Calculated properties

Q: What does PBEsol give for SnRu6VTi2Ge2 in #139?
A: The bulk modulus is 246 GPa.

Task: estimate the r2SCAN+U result for MnCoF6 in #2.
Answer: enthalpy of formation -2.44 eV atom⁻¹

Task: estimate the r²SCAN result for CoLuC in #14.
Answer: G 37 GPa and Young's modulus E 100 GPa

Q: What does the RPA on formation and cohesion (on r2SCAN's orbitals) give for ordered CuI0.5Br0.5 in #122?
A: The compound formation energy from RPA total energies is -0.39 eV atom⁻¹ and the RPA cohesive energy is 2.61 eV atom⁻¹.

Task: estimate the HSE06 result for Zr4ThBa2N8 in #139.
Answer: computed band gap E_g 0.98 eV

Task: estimate the HSE06 result for Fe5Zn4CsS12 in #1.
Answer: computed smallest direct gap 2.27 eV

Task: estimate the r²SCAN result for L12 Rh3Nb.
Answer: enthalpy of formation -0.57 eV atom⁻¹

Task: estimate the r2SCAN+rVV10 result for AlGeBi in #10.
Answer: average volume per atom 26.2 A^3/atom

Task: estimate the PBEsol+DMFT at 600 K with a fixed double counting, paramagnetic result for Mn5VC3 in #10 (double counting: fixed, bands: pbesol, kelvin: 600).
Answer: energy gap from paramagnetic DMFT 0.0 eV, effective mass enhancement from dynamical mean-field theory 3.96, coefficient of the T-linear electronic heat capacity per formula unit in DMFT 144.1 mJ/(mol K²), DMFT long-time local moment along one axis in the paramagnetic state, maximum over sites 1.95 μ_B and maximum DMFT instantaneous local moment √⟨m_z²⟩ 2.68 μ_B

Task: estimate the r2SCAN+DMFT at 600 K with a fixed double counting result for PtRh3Co12 in #44 (double counting: fixed, kelvin: 600).
Answer: smaller of the magnetic-ion shares of the valence and conduction band edge states in DMFT, taken as 0 when no gap exists or a wide band sets it 0.00 %

Q: What does r²SCAN give for VB4 in #58?
A: The enthalpy of formation is -0.32 eV atom⁻¹.

Q: What does HSE06 give for Al2WO6 in P42/mnm?
A: The computed band gap E_g is 3.14 eV.

Task: estimate the r²SCAN result for In6B in #59.
Answer: average volume per atom 23.8 A^3/atom

Q: What does r²SCAN give for ScAgC in P4/mmm?
A: The average volume per atom is 14.6 A^3/atom.

Q: What does r2SCAN+rVV10 give for MoCoSrN3 in #2?
A: The highest magnetic moment on any atom is 1.96 μ_B, the volume magnetization μ_0M is 0.00 T and the energy by which FM order is favored over the best competing order is -88 meV per magnetic atom.

Q: What does r2SCAN+rVV10 give for FeBSe3 in #12?
A: The calculated density is 5.53 g cm⁻³, the formation energy with respect to competing phases is 71 meV atom⁻¹, the cohesive energy is 4.09 eV atom⁻¹ and the electronic DOS g(E_F) is 0.17 per eV per atom.

Task: estimate the r²SCAN result for Sn2AgHf in #5.
Answer: enthalpy of formation -0.16 eV atom⁻¹

Q: What does r²SCAN give for the (11-2) surface of Al2SiO5 in C2/m?
A: The surface energy is 0.82 J m⁻².

Task: estimate the r²SCAN result for barium carbide in #119.
Answer: ion-clamped dielectric constant (r²SCAN) 3.12

Q: What does r2SCAN+U give for olivine-type lithium cobalt arsenate?
A: The average volume per atom is 10.9 A^3/atom.

Q: What does r²SCAN give for WAlBeCuN4 in #82?
A: The average volume per atom is 10.4 A^3/atom.

Q: What does PBEsol+DMFT at 600 K with a fixed double counting, paramagnetic give for Ti2W8Mn5 in P42/mnm (double counting: fixed, bands: pbesol, kelvin: 600)?
A: The energy gap from paramagnetic DMFT is 0.0 eV, the effective mass enhancement from dynamical mean-field theory is 1.52, the coefficient of the T-linear electronic heat capacity per formula unit in DMFT is 49.1 mJ/(mol K²), the DMFT long-time local moment along one axis in the paramagnetic state, maximum over sites is 0.93 μ_B and the maximum DMFT instantaneous local moment √⟨m_z²⟩ is 2.24 μ_B.

Q: What does r²SCAN give for rubidium acetylide in #189?
A: The magnetic moment per atom is 0.00 Bohr magnetons per atom.

Q: What does r²SCAN give for a (131)-oriented AlYB4 surface in #65?
A: The surface energy is 2.00 J m⁻².

Task: estimate the r²SCAN result for pyrochlore gadolinium hafnate.
Answer: highest magnetic moment on any atom 6.86 μ_B, volume magnetization μ_0M 0.00 T and energy by which FM order is favored over the best competing order -2 meV per magnetic atom

Q: What does r2SCAN+rVV10 give for the (110) surface of CdIn2SnBi4 in I-42m?
A: The surface energy is 0.44 J m⁻².

Q: What does HSE06 give for Ba(O2)Cl in P-4m2?
A: The computed band gap E_g is 2.15 eV.

Task: estimate the r²SCAN result for IrHfBa2O6 in #65.
Answer: enthalpy of formation -2.50 eV atom⁻¹

Task: estimate the r2SCAN+rVV10 result for Cu4BiO4 in #123.
Answer: calculated density 8.14 g cm⁻³, formation energy with respect to competing phases 82 meV atom⁻¹, cohesive energy 4.13 eV atom⁻¹ and electronic DOS g(E_F) 0.16 per eV per atom

Q: What does G0W0 from r2SCAN (with r2SCAN's spin-orbit coupling added) give for BiS2 in Cmc21?
A: The computed smallest direct gap from G0W0 with spin-orbit coupling is 1.14 eV and the computed difference between the direct and fundamental band gaps (G0W0+SOC) is 0.08 eV.

Task: estimate the r2SCAN+U result for Ti2NbO5 in Pca21.
Answer: average volume per atom 11.3 A^3/atom

Task: estimate the r²SCAN result for SnBaLi2 in #59.
Answer: average volume per atom 28.4 A^3/atom